Calculated properties

We ran rev-vdW-DF2 on an ordered monolayer of the silanetriol C4H12O3Si (O-H* + R-Si(OH)3 → O-Si(OH)2R* + H2O, R = butyl) on monoclinic ZrO2(-111) hydroxylated to 4.5 bridging OH nm⁻² (surface density 2.25 molecules per nm², 1 in each cell) (remark: this kind of calculation missed its lab check; such tilts were far too large; the silanes aren't cross-linked; protons moved, so the layer isn't quite the equation's product; includes a rearrangement of the surface) and found that its tilt angle of the tails relative to the surface normal is 74 °.